According to rev-vdW-DF2, SbS₂ in C2/m (plane: (0 0 1), along: 0 1 0) has an ideal shear strength of 0.4 GPa and a shear strain at the peak stress of 9 %.